DFT results

Compound & Space group & Method & In$_4$Se$_3$–In$_4$S$_3$ mixing energy (Pnnm endmembers as reference) [meV/atom] \\
\hline
ordered In$_4$Se$_{1.25}$S$_{1.75}$ & Pm & DFT (LDA) & 4.204 \\